DFT results

crystal	space group	method	result
hexagonal Zr3Ru3Ge2Si	No. 189	r2SCAN	occupation n_4p per Ge atom 3.0; barycentre of the filled part of the Ge 4p band referenced to the Fermi energy -3.50 eV; occupation n_3p per Si atom 2.7; barycentre of the filled part of the Si 3p band referenced to the Fermi energy -4.30 eV
rhombohedral CsTl2LaI6	No. 146	r2SCAN+rVV10	occupation n_5p per Cs atom 6.0; DOS-weighted average of E − E_VBM over occupied Cs 5p states -7.73 eV; occupation n_6s per Tl atom 2.0; DOS-weighted average of E − E_VBM over occupied Tl 6s states -3.92 eV; occupation n_6p per Tl atom 1.0; occupation n_5d per La atom 1.7
hexagonal ScAuGe	No. 186	r2SCAN	occupation n_4p per Ge atom 3.4; barycentre of the filled part of the Ge 4p band referenced to the Fermi energy -4.00 eV
Cs3Ca2SnCl9	P-3m1	r2SCAN+rVV10	occupation n_5p per Cs atom 6.0; DOS-weighted average of E − E_VBM over occupied Cs 5p states -7.38 eV; occupation n_5s per Sn atom 1.9; DOS-weighted average of E − E_VBM over occupied Sn 5s states -4.12 eV; occupation n_5p per Sn atom 1.3; occupation n_3p per Cl atom 5.7